Crystal; System; Theory; Nearest-neighbour Al_ads–Co_surf distance [Å]; Minimum Al(ads)-Al(surf) bond distance [Å]; Nearest-neighbour H_ads–Co_surf distance [Å]; r(Al–N) within the adsorbate [Å]; Maximum C-N bond length within the adsorbate [Å]; Maximum Al-H bond length within the adsorbate [Å]
AlH3(N(CH3)3) adsorbed on the Al/Co-terminated (110) surface of CoAl, precovered with 3.3 CH2CHCH2/nm²; surface cell area 0.91 nm²; rev-vdW-DF2; 2.37; 2.62; 1.56; 2.10; 1.49; 1.81